Formula	System	Functional	Remark	Result
amorphous In-Ga-Zn oxide (In:Ga:Zn = 1:3:6)	O atom (bonded to 1 In, 1 Ga and 2 Zn; 2.60 Å from the defect) at an O vacancy (charge +2; the missing O was bonded to 1 In and 3 Zn; nearest metals Zn at 2.0 Å, Zn at 2.0 Å, In at 2.4 Å, Zn at 2.5 Å and Zn at 2.9 Å)	LAK on r2SCAN geometries	such values missed their lab check; a learned potential made the glass	¹⁷O quadrupole coupling C_Q (eQV_zz/h) -2.01 MHz
a-InGaO (In:Ga = 2:1)	O atom (bonded to 1 In and 2 Ga; 2.67 Å from the defect) at interstitial H (charge -1; as H on metal; nearest metals Ga at 1.7 Å, In at 2.2 Å, In at 2.8 Å, Ga at 2.9 Å and Ga at 3.1 Å)	HSE06 on r2SCAN geometries	such values missed their lab check; a learned potential made the glass; the structure isn't a minimum in HSE06; usually not the lowest form at this charge	¹⁷O quadrupole coupling C_Q (eQV_zz/h) 4.38 MHz
amorphous In-Ga oxide (In:Ga = 1:2)	O atom (bonded to 1 In and 2 Ga; 3.46 Å from the defect) at an O vacancy (charge +2; the missing O was bonded to 1 In and 2 Ga; nearest metals Ga at 2.0 Å, Ga at 2.1 Å, In at 2.2 Å, Ga at 3.3 Å and Ga at 3.5 Å)	HSE06 on r2SCAN geometries	such values missed their lab check; a learned potential made the glass	¹⁷O quadrupole coupling C_Q (eQV_zz/h) 4.90 MHz
amorphous In-Zn oxide (In:Zn = 1:2)	O atom (bonded to 4 Zn; 2.72 Å from the defect) at an O vacancy with one H 2.9 Å away (charge -1; as H on metal; the missing O was bonded to 4 Zn; the metals nearest to the vacant site are Zn at 1.5 Å, Zn at 1.6 Å, Zn at 1.8 Å, Zn at 2.3 Å and Zn at 3.2 Å)	HSE06 on r2SCAN geometries	such values missed their lab check; a learned potential made the glass; it may ionize in a larger cell; metals trap two of the electrons, and in HSE06 such forms are almost never as stable as charge +1	¹⁷O quadrupole coupling C_Q (eQV_zz/h) -2.45 MHz
amorphous mixed oxide of indium, gallium and zinc in the atomic proportions 2:1:3	O atom (bonded to 2 In and 2 Zn at 1.96 to 2.27 Å), pristine, quenched model 5	HSE06 on r2SCAN geometries	such values missed their lab check; a learned potential made the glass	¹⁷O quadrupole coupling C_Q (eQV_zz/h) 3.47 MHz
a-InZnO (In:Zn = 1:5)	O atom (bonded to 2 In and 3 Zn; 3.92 Å from the defect) at interstitial H (charge +1; as a hydroxyl; nearest metals Zn at 2.3 Å, Zn at 2.4 Å, In at 2.5 Å, In at 2.7 Å and Zn at 2.9 Å)	DFT (r2SCAN)	such values missed their lab check; a learned potential made the glass; the sign means little, as η is near 1	¹⁷O quadrupole coupling C_Q (eQV_zz/h) 0.97 MHz; η_Q 0.95
a-GaZnO (Ga:Zn = 1:1)	O atom (bonded to 2 Ga and 1 Zn at 1.82 to 2.03 Å), pristine, quenched model 7	DFT (r2SCAN)	such values missed their lab check; a learned potential made the glass	¹⁷O quadrupole coupling C_Q (eQV_zz/h) 5.77 MHz; η_Q 0.41
amorphous mixed oxide of indium, gallium and zinc in the atomic proportions 1:3:2	O atom (bonded to 2 Ga and 1 Zn at 1.91 to 2.01 Å), pristine, quenched model 8	HSE06 on r2SCAN geometries	such values missed their lab check; a learned potential made the glass	¹⁷O quadrupole coupling C_Q (eQV_zz/h) 3.70 MHz
amorphous mixed oxide of indium, gallium and zinc in the atomic proportions 2:1:2	O atom (bonded to 2 In, 1 Ga and 1 Zn at 1.91 to 2.30 Å), pristine, quenched model 7	DFT (r2SCAN)	such values missed their lab check; a learned potential made the glass	¹⁷O quadrupole coupling C_Q (eQV_zz/h) 2.82 MHz; η_Q 0.04
amorphous In-Ga-Zn oxide (In:Ga:Zn = 3:2:1)	O atom (bonded to 2 In and 1 Ga; to 3 In and 1 Ga without the defect; 3.14 Å from the defect) at an O vacancy holding one H (charge -1; as H on metal; the missing O was bonded to 4 In; nearest metals In at 1.9 Å, In at 2.1 Å, In at 2.4 Å, In at 2.9 Å and Ga at 3.5 Å)	HSE06 on r2SCAN geometries	such values missed their lab check; a learned potential made the glass; it may ionize in a larger cell; metals trap two of the electrons, and in HSE06 such forms are almost never as stable as charge +1	¹⁷O quadrupole coupling C_Q (eQV_zz/h) 4.91 MHz
amorphous mixed oxide of indium, gallium and zinc in the atomic proportions 1:4:1	O atom (bonded to 1 In, 1 Ga and 1 Zn; 1.77 Å from the defect) at interstitial H (charge -1; as a hydroxyl; nearest metals Ga at 2.3 Å, Zn at 2.6 Å, Ga at 2.6 Å, In at 2.8 Å and Zn at 2.9 Å)	HSE06 on r2SCAN geometries	such values missed their lab check; a learned potential made the glass; metals trap two of the electrons, and in HSE06 such forms are almost never as stable as charge +1; includes a lasting rearrangement of the glass	¹⁷O quadrupole coupling C_Q (eQV_zz/h) -3.61 MHz
a-GaZnO (Ga:Zn = 5:1)	O atom (bonded to 3 Ga; 2.59 Å from the defect) at interstitial H (charge -1; as H on metal; nearest metals Ga at 1.7 Å, Zn at 1.7 Å, Ga at 3.0 Å, Ga at 3.1 Å and Ga at 3.2 Å)	DFT (r2SCAN)	such values missed their lab check; a learned potential made the glass; usually not the lowest form at this charge; includes a lasting rearrangement of the glass	¹⁷O quadrupole coupling C_Q (eQV_zz/h) -2.95 MHz; η_Q 0.58
amorphous In-Zn oxide (In:Zn = 1:3)	O atom (neighbours Zn at 1.92 Å (which has 4 O), Zn at 1.93 Å (4 O), Zn at 1.96 Å (3 O), Zn at 1.97 Å (4 O); 2.51 Å from the defect) at an O vacancy holding two H (charge 0; as two H on metals; the missing O was bonded to 1 In and 3 Zn; nearest metals In at 2.0 Å, Zn at 2.1 Å, Zn at 2.1 Å, Zn at 2.3 Å and In at 3.3 Å)	LAK on r2SCAN geometries	such values missed their lab check; a learned potential made the glass	¹⁷O quadrupole coupling C_Q (eQV_zz/h) -1.03 MHz; η_Q 0.51
amorphous Ga-Zn oxide (Ga:Zn = 2:1)	O atom (bonded to 2 Ga and 1 Zn at 1.82 to 1.96 Å), defect-free, quenched sample 6	DFT (r2SCAN)	such values missed their lab check; a learned potential made the glass	¹⁷O quadrupole coupling C_Q (eQV_zz/h) 5.89 MHz; η_Q 0.54
a-InZnO (In:Zn = 2:1)	O atom (neighbours In at 2.10 Å (which has 5 O), In at 2.14 Å (5 O), In at 2.19 Å (5 O), In at 2.21 Å (6 O); 3.18 Å from the defect) at an O vacancy holding one H (charge +1; as H on metal; the missing O was bonded to 2 In and 2 Zn; nearest metals Zn at 1.8 Å, Zn at 2.0 Å, In at 2.1 Å, In at 3.0 Å and In at 3.7 Å)	HSE06 on r2SCAN geometries	such values missed their lab check; a learned potential made the glass; includes a lasting rearrangement of the glass	¹⁷O quadrupole coupling C_Q (eQV_zz/h) 3.23 MHz; η_Q 0.51
a-InZnO (In:Zn = 5:1)	O atom (bonded to 4 In; 3.37 Å from the defect) at an O vacancy with one H 2.8 Å away (charge -1; as H on metal; the missing O was bonded to 3 In; the metals nearest to the vacant site are In at 1.5 Å, In at 1.9 Å, In at 2.3 Å, In at 2.8 Å and In at 3.4 Å)	HSE06 on r2SCAN geometries	such values missed their lab check; a learned potential made the glass; metals trap two of the electrons, and in HSE06 such forms are almost never as stable as charge +1	¹⁷O quadrupole coupling C_Q (eQV_zz/h) 1.00 MHz